Formula; Symmetry; Case; Theory; Remark; Result
trigonal Sc3CoIn3Ge2; P31m; As replacing Ge, substitution level 1/6; PBEsol; -; density of states within about 0.4 eV of the Fermi energy 0.518 states/eV per atom
monoclinic Sn3PtS5Te3; Cm; neutral Sn monovacancy (site 3 of 3), 24-atom simulation cell; rVV10; -; density of states within about 0.4 eV of the Fermi energy 0.269 states/eV per atom
Ca3PtNi8; R-3m; Ba substituting for Ca (20-fold site), 1 in 9; PBEsol; doubtful: it relaxed to a cell whose proportions differ from the given one's by over 8%; "density of states within about 0.4 eV of the Fermi energy 1.091 states/eV per atom; spin polarisation near the Fermi level -25.63 %; net μ_spin per cell 6.923 Bohr magnetons; maximum spin magnetic moment on a single atom 0.371 Bohr magnetons"
monoclinic Ca3Zn2Ga9; C2/m; Ta replacing Ca (12-fold site), substitution level 1/6; r²SCAN; -; density of states within about 0.4 eV of the Fermi energy 0.301 states/eV per atom
monoclinic Au8Cu3; C2/m; neutral Cu monovacancy (next to 12 Au), 33-atom simulation cell; PBEsol; -; density of states within about 0.4 eV of the Fermi energy 0.298 states/eV per atom
Sr2YRh4Sb3; P-4m2; neutral Sb interstitial, 30-atom cell; HISS; -; density of states within about 0.4 eV of the Fermi energy 0.393 states/eV per atom
tetragonal TaW2Mo4; I4mm; neutral Ta on the W site (8-fold site), 35-atom simulation cell; BEEF-vdW; -; density of states within about 0.4 eV of the Fermi energy 0.474 states/eV per atom
rhombohedral PdCuF6; R-3; -; vdW-DF-C09; -; "density of states within about 0.4 eV of the Fermi energy 0.381 states/eV per atom; spin polarisation near the Fermi level -75.73 %; maximum spin magnetic moment on a single atom 0.652 Bohr magnetons"
monoclinic TiAl2; C2/m; Pb replacing Ti, substitution level 1/18; r²SCAN+SOC; -; density of states within about 0.4 eV of the Fermi energy 0.466 states/eV per atom
trigonal Ti8Al2C3N3; P3m1; O replacing N (site 2 of 3), doped with 16.7% oxygen; MS-PBEl; -; density of states within about 0.4 eV of the Fermi energy 0.385 states/eV per atom
Pt2S3Te; Pm; -; r²SCAN+D3(BJ); -; density of states within about 0.4 eV of the Fermi energy 0.153 states/eV per atom
monoclinic Pt3In; C2/m; neutral Pt monovacancy (site 3 of 3), 32-atom simulation cell; HISS; -; density of states within about 0.4 eV of the Fermi energy 0.405 states/eV per atom
orthorhombic MoVSe4; Pmma; neutral Mo monovacancy, 24-atom simulation cell; rVV10; -; "density of states within about 0.4 eV of the Fermi energy 0.562 states/eV per atom; spin polarisation near the Fermi level -3.37 %; net μ_spin per cell 0.708 Bohr magnetons; maximum spin magnetic moment on a single atom 0.315 Bohr magnetons"
Y2Ru2BSi2; C2/m; -; optB88-vdW; -; density of states within about 0.4 eV of the Fermi energy 0.436 states/eV per atom
Pd2CuIn; I4/mmm; neutral Cu-on-In antisite, 32-atom cell; PBEsol; -; density of states within about 0.4 eV of the Fermi energy 0.283 states/eV per atom
tetragonal MnAu7; I4/mmm; -; HSE06; -; "density of states within about 0.4 eV of the Fermi energy 0.263 states/eV per atom; maximum spin magnetic moment on a single atom 4.625 Bohr magnetons"